Simulation summary

MgSc2O4 (No. 63) was studied in r2SCAN meta-GGA (remark: without LO-TO splitting), where its highest optical phonon frequency at Γ equals 678 cm⁻¹.
Within r2SCAN+rVV10, GeHgSe2 (R3m) (on the lattice of SnHgSe2) is found to have a computed energy band gap of 0.29 eV.